Calculated properties

Compound  System  Method  Remark  Result
SrTiO3-based perovskite alloy with 2 La on the Sr sublattice and 2 Al on the Ti sublattice per 8 formula units  one quasi-random cell, stress-free, space group Amm2  r2SCAN+rVV10  not checked against measurements  mean bond length of Al 1.926 Å; shortest bond of Al 1.919 Å; effective coordination number of Al 6; largest displacement of Al from its ideal site 0.01 Å; largest displacement of O from its ideal site 0.35 Å
180° domain wall on the (11-20) plane in wurtzite Al0.083Ga0.917N  armchair IDB, one random alloy configuration, 240 sites  r2SCAN+rVV10  -  mean bond length of Al (inside a domain) 1.892 Å; mean bond length of Ga (inside a domain) 1.944 Å; mean bond length of Al (at the wall) 1.885 Å; mean bond length of Ga (at the wall) 1.938 Å
180° domain wall on the (10-10) plane in wurtzite Al0.667Lu0.333N  zigzag-type IDB*, one random solid-solution snapshot, N = 216 sites  r2SCAN+rVV10  -  mean bond length of Al (inside a domain) 1.922 Å; mean bond length of Lu (inside a domain) 2.181 Å; mean bond length of Al (at the wall) 1.916 Å; mean bond length of Lu (at the wall) 2.191 Å
SrTiO3-based perovskite alloy with 1 La on the Sr sublattice and 1 Al on the Ti sublattice per 8 formula units  space group P1, single quasi-random configuration, relaxed stress-free cell  r2SCAN+rVV10  not checked against measurements  mean bond length of Al 1.930 Å; shortest bond of Al 1.927 Å; effective coordination number of Al 6; largest displacement of Al from its ideal site 0.01 Å; largest displacement of O from its ideal site 0.28 Å
brookite TiO2 with 2 Al for Ti and 2 F for O in 8 formula units  minimum-energy configuration among those examined, no residual stress, sp. gr. P-1  r2SCAN+rVV10  not checked against measurements; the brookite cell's phonons weren't tested  mean bond length of Al 1.883 Å; effective coordination number of Al 6; mean bond length of Ti 1.929 Å; effective coordination number of Ti 5.5
rutile cell of 16 TiO2 formula units with 2 Ti replaced with Al and 1 O atom removed  lowest arrangement found, (110) film strained 50% of the way to the lattice of SnO2, space group Cm  r2SCAN+rVV10  not checked against measurements; the rutile cell can't hold a distortion that may lower it; for one orientation of the dopants  mean bond length of Al 1.932 Å; shortest bond of Al 1.889 Å; effective coordination number of Al 5.9; largest displacement of Al from its ideal site 0.08 Å; mean bond length of Ti 1.943 Å; shortest bond of Ti 1.762 Å
the 180° domain wall on (10-10) in wurtzite Al0.500Sc0.500N  the zigzag inversion boundary IDB*, one random arrangement of 216 sites  r2SCAN+rVV10  -  mean bond length of Al (inside a domain) 1.922 Å; mean bond length of Sc (inside a domain) 2.147 Å; mean bond length of Al (at the wall) 1.920 Å; mean bond length of Sc (at the wall) 2.142 Å
rutile TiO2 with 1 Al for Ti and 1 F for O in 8 formula units  lowest arrangement found, (101) film clamped to the lattice of MoO2, space group P1  r2SCAN+rVV10  not checked against measurements; for one orientation of the dopants  mean bond length of Al 1.910 Å; shortest bond of Al 1.870 Å; effective coordination number of Al 5.8; largest displacement of Al from its ideal site 0.02 Å; mean bond length of Ti 1.945 Å; shortest bond of Ti 1.767 Å
180° domain wall on the (11-20) plane in wurtzite AlN  {11-20} inversion domain boundary, biaxially strained by +3% in the plane normal to [0001]  r2SCAN+rVV10  -  mean bond length of Al (inside a domain) 1.918 Å; mean bond length of Al (at the wall) 1.914 Å; mean bond length of Al (at the moving wall's transition state) 1.927 Å
rutile cell of 16 TiO2 formula units with 2 Ti replaced with Al and 1 O atom removed  lowest arrangement found, (001) film clamped to the lattice of RuO2, space group Fmm2  r2SCAN+rVV10  not checked against measurements; the rutile cell can't hold a distortion that may lower it  mean bond length of Al 1.886 Å; shortest bond of Al 1.866 Å; effective coordination number of Al 6; largest displacement of Al from its ideal site 0.06 Å; mean bond length of Ti 1.925 Å; shortest bond of Ti 1.751 Å
rutile cell of 8 TiO2 formula units with substitution of 1 Al for Ti and 1 F for O  (110) film strained to lattice-match SnO2, minimum-energy configuration among those sampled, P1 space group  r2SCAN+rVV10  not checked against measurements  mean bond length of Al 1.957 Å; shortest bond of Al 1.906 Å; effective coordination number of Al 6; largest displacement of Al from its ideal site 0.09 Å; mean bond length of Ti 1.920 Å; shortest bond of Ti 1.751 Å
180° domain wall on the (11-20) plane in wurtzite Al0.750Gd0.250N  armchair IDB, one random alloy configuration, 240 sites  r2SCAN+rVV10  -  mean bond length of Al (inside a domain) 1.928 Å; mean bond length of Gd (inside a domain) 2.261 Å; mean bond length of Al (at the wall) 1.923 Å; mean bond length of Gd (at the wall) 2.265 Å
180° domain wall on the (10-10) plane in wurtzite Al0.667Yb0.333N  zigzag-type IDB*, one random solid-solution snapshot, N = 216 sites  r2SCAN+rVV10  -  mean bond length of Al (inside a domain) 1.924 Å; mean bond length of Yb (inside a domain) 2.207 Å; mean bond length of Al (at the wall) 1.917 Å; mean bond length of Yb (at the wall) 2.207 Å
180° domain wall on the (11-20) plane in wurtzite Al0.875B0.125N  armchair IDB, one random alloy configuration, 240 sites  r2SCAN+rVV10  -  mean bond length of Al (inside a domain) 1.881 Å; mean bond length of B (inside a domain) 1.667 Å; mean bond length of Al (at the wall) 1.875 Å; mean bond length of B (at the wall) 1.658 Å
180° domain wall on the (10-10) plane in wurtzite Al0.574Sc0.213Y0.213N  zigzag-type IDB*, one random solid-solution snapshot, N = 216 sites  r2SCAN+rVV10  -  mean bond length of Al (inside a domain) 1.928 Å; mean bond length of Sc (inside a domain) 2.104 Å; mean bond length of Y (inside a domain) 2.267 Å; mean bond length of Al (at the wall) 1.923 Å; mean bond length of Sc (at the wall) 2.110 Å; mean bond length of Y (at the wall) 2.248 Å
180° domain wall on the (11-20) plane in wurtzite Al0.833Mg0.083Ti0.083N  armchair IDB, one random alloy configuration, 240 sites  r2SCAN+rVV10  -  mean bond length of Al (inside a domain) 1.896 Å; mean bond length of Mg (inside a domain) 2.039 Å; mean bond length of Ti (inside a domain) 1.921 Å; mean bond length of Al (at the wall) 1.890 Å; mean bond length of Mg (at the wall) 2.033 Å; mean bond length of Ti (at the wall) 1.917 Å
perovskite SrTiO3 with 1 La for Sr and 1 Al for Ti in 4 formula units  lowest arrangement found, (001) film at +2% biaxial strain, space group P1  r2SCAN+rVV10  not checked against measurements; for one orientation of the dopants  mean bond length of Al 1.940 Å; shortest bond of Al 1.899 Å; effective coordination number of Al 5.9; largest displacement of Al from its ideal site 0.03 Å; largest displacement of O from its ideal site 0.23 Å
SrTiO3-based perovskite alloy with 4 La on the Sr sublattice and 4 Al on the Ti sublattice per 8 formula units  one quasi-random cell, stress-free, space group Cc  r2SCAN+rVV10  not checked against measurements  mean bond length of Al 1.918 Å; shortest bond of Al 1.901 Å; effective coordination number of Al 6; largest displacement of Al from its ideal site 0.01 Å; largest displacement of O from its ideal site 0.33 Å
the 180° domain wall on (10-10) in wurtzite Al0.667Gd0.333N  the zigzag inversion boundary IDB*, one random arrangement of 216 sites  r2SCAN+rVV10  -  mean bond length of Al (inside a domain) 1.934 Å; mean bond length of Gd (inside a domain) 2.298 Å; mean bond length of Al (at the wall) 1.925 Å; mean bond length of Gd (at the wall) 2.277 Å
rutile cell of 8 TiO2 formula units with substitution of 1 Al for Ti and 1 F for O  lowest-energy config. found, (001) film, ε_biaxial = 0%, SG Cm  r2SCAN+rVV10  not checked against measurements  mean bond length of Al 1.902 Å; shortest bond of Al 1.882 Å; effective coordination number of Al 6; largest displacement of Al from its ideal site 0.03 Å; mean bond length of Ti 1.940 Å; shortest bond of Ti 1.793 Å
the 180° domain wall on (21-30) in wurtzite Al0.167Ga0.833N  an IDB* with a kink every 2½ cells, whose step moves those kinks, one random arrangement of 216 sites  r2SCAN+rVV10  -  mean bond length of Al (inside a domain) 1.893 Å; mean bond length of Ga (inside a domain) 1.943 Å; mean bond length of Al (at the wall) 1.886 Å; mean bond length of Ga (at the wall) 1.937 Å
180° domain wall on the (11-20) plane in wurtzite Al0.583In0.417N  armchair IDB, one random alloy configuration, 240 sites  r2SCAN+rVV10  -  mean bond length of Al (inside a domain) 1.916 Å; mean bond length of In (inside a domain) 2.133 Å; mean bond length of Al (at the wall) 1.905 Å; mean bond length of In (at the wall) 2.130 Å
rutile cell of 16 TiO2 formula units with 2 Ti replaced with Al and 1 O atom removed  lowest arrangement found, (101) film strained 50% of the way to the lattice of IrO2, space group Cm  r2SCAN+rVV10  not checked against measurements; the rutile cell can't hold a distortion that may lower it; functionals give different space groups; for one orientation of the dopants  mean bond length of Al 1.900 Å; shortest bond of Al 1.865 Å; effective coordination number of Al 5.9; largest displacement of Al from its ideal site 0.07 Å; mean bond length of Ti 1.935 Å; shortest bond of Ti 1.754 Å
the 180° domain wall on (11-20) in wurtzite Al0.750In0.250N  the armchair inversion boundary, one random arrangement of 240 sites  r2SCAN+rVV10  -  mean bond length of Al (inside a domain) 1.908 Å; mean bond length of In (inside a domain) 2.116 Å; mean bond length of Al (at the wall) 1.901 Å; mean bond length of In (at the wall) 2.112 Å
180° domain wall on the (10-10) plane in wurtzite Al0.833Ca0.083Hf0.083N  zigzag-type IDB*, one random solid-solution snapshot, N = 216 sites  r2SCAN+rVV10  -  mean bond length of Al (inside a domain) 1.909 Å; mean bond length of Ca (inside a domain) 2.263 Å; mean bond length of Hf (inside a domain) 2.068 Å; mean bond length of Al (at the wall) 1.901 Å; mean bond length of Ca (at the wall) 2.279 Å; mean bond length of Hf (at the wall) 2.099 Å
180° domain wall on the (10-10) plane in wurtzite Al0.917B0.083N  zigzag-type IDB*, one random solid-solution snapshot, N = 216 sites  r2SCAN+rVV10  -  mean bond length of Al (inside a domain) 1.884 Å; mean bond length of B (inside a domain) 1.661 Å; mean bond length of Al (at the wall) 1.877 Å; mean bond length of B (at the wall) 1.650 Å
rutile-type TiO2 with 1 substitutional Al on the Ti sublattice and 1 interstitial H per 8-formula-unit cell  (110) film strained to lattice-match MoO2, minimum-energy configuration among those sampled, P1 space group  r2SCAN+rVV10  not checked against measurements  mean bond length of Al 1.866 Å; shortest bond of Al 1.833 Å; effective coordination number of Al 5.2; largest displacement of Al from its ideal site 0.18 Å; mean bond length of Ti 1.918 Å; shortest bond of Ti 1.816 Å
180° domain wall on the (11-20) plane in wurtzite Al0.167Sc0.417Ga0.417N  armchair IDB, one random alloy configuration, 240 sites  r2SCAN+rVV10  -  mean bond length of Al (inside a domain) 1.913 Å; mean bond length of Sc (inside a domain) 2.081 Å; mean bond length of Ga (inside a domain) 1.967 Å; mean bond length of Al (at the wall) 1.911 Å; mean bond length of Sc (at the wall) 2.082 Å; mean bond length of Ga (at the wall) 1.963 Å
180° domain wall on the (11-20) plane in wurtzite Al0.750Sc0.125Y0.125N  armchair IDB, one random alloy configuration, 240 sites  r2SCAN+rVV10  -  mean bond length of Al (inside a domain) 1.916 Å; mean bond length of Sc (inside a domain) 2.079 Å; mean bond length of Y (inside a domain) 2.208 Å; mean bond length of Al (at the wall) 1.910 Å; mean bond length of Sc (at the wall) 2.065 Å; mean bond length of Y (at the wall) 2.232 Å
rutile-type TiO2 with 1 substitutional Al on the Ti sublattice and 1 interstitial H per 8-formula-unit cell  (110) film strained to lattice-match SnO2, minimum-energy configuration among those sampled, P1 space group  r2SCAN+rVV10  not checked against measurements  mean bond length of Al 1.975 Å; shortest bond of Al 1.950 Å; effective coordination number of Al 6; largest displacement of Al from its ideal site 0.12 Å; mean bond length of Ti 1.925 Å; shortest bond of Ti 1.741 Å
180° domain wall on the (11-20) plane in wurtzite Al0.500Sc0.250Y0.250N  armchair IDB, one random alloy configuration, 240 sites  r2SCAN+rVV10  -  mean bond length of Al (inside a domain) 1.934 Å; mean bond length of Sc (inside a domain) 2.114 Å; mean bond length of Y (inside a domain) 2.284 Å; mean bond length of Al (at the wall) 1.933 Å; mean bond length of Sc (at the wall) 2.126 Å; mean bond length of Y (at the wall) 2.314 Å
180° domain wall on the (10-10) plane in wurtzite Al0.833Ga0.167N  zigzag-type IDB*, one random solid-solution snapshot, N = 216 sites  r2SCAN+rVV10  -  mean bond length of Al (inside a domain) 1.890 Å; mean bond length of Ga (inside a domain) 1.942 Å; mean bond length of Al (at the wall) 1.884 Å; mean bond length of Ga (at the wall) 1.937 Å